DFT results

formula; symmetry; system; functional; result
MgCdS2; P4/mmm; on the lattice of MgCdSe2; DFT-LDA; "C44 39.10 GPa; Voigt-Reuss-Hill Poisson ratio ν_VRH 0.235; aggregate compressional wave velocity V_P 4.607 km s⁻¹; transverse acoustic velocity v_T in polycrystalline form 2.710 km s⁻¹; Debye temperature Θ_D from the average sound velocity 325.4 K"
SiSb4Se7; P-3m1; -; rev-vdW-DF2; "C44 29.76 GPa; Voigt-Reuss-Hill Poisson ratio ν_VRH 0.229"
ordered Cs0.25Rb0.25K0.5CaP; I4mm; -; SevenNet-l3i5 (machine-learned potential); "C44 4.64 GPa; Voigt-Reuss-Hill Poisson ratio ν_VRH 0.318; aggregate compressional wave velocity V_P 3.665 km s⁻¹; transverse acoustic velocity v_T in polycrystalline form 1.894 km s⁻¹; Debye temperature Θ_D from the average sound velocity 196.8 K"
Ba2SrRuSe6; I4/m; -; MACE-MPA-0 (machine-learned potential); "C44 16.23 GPa; Voigt-Reuss-Hill Poisson ratio ν_VRH 0.387"